DFT results

## SnZrO$_{3}$ (P4mm)
PBE results
electron effective mass m*: 0.34 m₀